DFT results

Sr2PtCuGa4 (space group Amm2, orthorhombic) by r²SCAN => C11 103 GPa, C12 58.4 GPa, C13 29.7 GPa, C22 128 GPa, C23 34.1 GPa, C33 84.6 GPa
NaMn2O4 (space group Pnma) by r2SCAN+U => C44 69.4 GPa, C55 55.2 GPa, C66 72.4 GPa
RuMo2S4 (space group P-1) by r²SCAN => C44 23.7 GPa, C55 20.1 GPa, C66 25.6 GPa, C14 2.1 GPa, C15 -4.1 GPa, C16 3.0 GPa
Li4Zn(PO4)2 (space group P21/c) by r²SCAN => C44 36.9 GPa, C55 35.3 GPa, C66 39.0 GPa, C15 8.2 GPa, C25 -9.3 GPa, C35 -0.2 GPa
Mn2Pd2Au3 (space group C2/m, monoclinic) by r²SCAN => C46 6.0 GPa
La2Ti2O5Se2 (space group C2/m, monoclinic) by r²SCAN => C44 43.0 GPa, C55 42.6 GPa, C66 15.9 GPa, C15 -6.0 GPa, C25 -0.9 GPa, C35 -5.6 GPa
NaBiW2O8 (space group I-4) by r²SCAN => C11 140 GPa, C12 67.6 GPa, C13 47.1 GPa, C33 120 GPa, C44 25.1 GPa, C66 41.3 GPa
VPd5Pt4 (space group C2/m, monoclinic) by r²SCAN => C11 346 GPa, C12 139 GPa, C13 176 GPa, C22 338 GPa, C23 177 GPa, C33 293 GPa
Co2Ir (space group Immm, orthorhombic) by r²SCAN => C44 144 GPa, C55 77.3 GPa, C66 162 GPa
Y2Sc3Rh2 (space group C2/m, monoclinic) by r²SCAN => C11 96.3 GPa, C12 55.0 GPa, C13 49.8 GPa, C22 98.9 GPa, C23 61.7 GPa, C33 92.2 GPa
CoFe3(PO4)4 (space group Pm, monoclinic) by r2SCAN+U => C46 -1.7 GPa
Cs2Ag2Ni(SCN)6·2H2O (space group P21/c, monoclinic) by r2SCAN+rVV10 => C44 9.4 GPa, C55 6.7 GPa, C66 5.7 GPa, C15 -2.3 GPa, C25 -1.2 GPa, C35 -4.5 GPa
SrVO3Cl (space group Pnma, orthorhombic) by r²SCAN => C11 106 GPa, C12 25.7 GPa, C13 36.6 GPa, C22 189 GPa, C23 37.4 GPa, C33 107 GPa
RbHf2Br9 (space group P2/c, monoclinic) by r2SCAN+rVV10 => C44 7.6 GPa, C55 12.3 GPa, C66 6.6 GPa, C15 2.1 GPa, C25 0.0 GPa, C35 2.1 GPa
NdSBr (space group P21/c, monoclinic) by r2SCAN+rVV10 => C44 25.0 GPa, C55 13.9 GPa, C66 28.7 GPa, C15 8.8 GPa, C25 1.9 GPa, C35 -0.5 GPa
HfNi2Zn (space group Fm-3m, cubic) by r²SCAN => C11 210 GPa, C12 150 GPa, C44 75.4 GPa
BiAs3 (space group R-3m, rhombohedral) by r2SCAN+rVV10 => C11 87.6 GPa, C12 35.8 GPa, C13 35.5 GPa, C33 34.8 GPa, C44 25.0 GPa, C14 15.7 GPa
Ba2CaLaSe4 (space group P2/m, monoclinic) by r2SCAN+rVV10 => C11 85.6 GPa, C12 26.9 GPa, C13 38.6 GPa, C22 87.5 GPa, C23 39.3 GPa, C33 82.0 GPa
Pd8In2S (space group P4/mmm) by r²SCAN => C11 207 GPa, C12 142 GPa, C13 127 GPa, C33 221 GPa, C44 51.1 GPa, C66 72.3 GPa
Au2In2Se3S (space group C2, monoclinic) by r2SCAN+rVV10 => C46 8.5 GPa
Ni2CoV3(PO4)6 (space group P1, triclinic) by r2SCAN+U => C24 -4.7 GPa, C25 0.7 GPa, C26 -18.0 GPa, C34 -8.1 GPa, C35 -15.3 GPa, C36 -2.6 GPa
InCrBr3 (space group P21/c, monoclinic) by r2SCAN+U+rVV10 => C46 2.3 GPa
TbOsB2 (space group Pnma) by r²SCAN => C44 169 GPa, C55 146 GPa, C66 108 GPa
Sc2Ir5Sn (space group Pbam, orthorhombic) by r²SCAN => C11 398 GPa, C12 133 GPa, C13 171 GPa, C22 384 GPa, C23 158 GPa, C33 345 GPa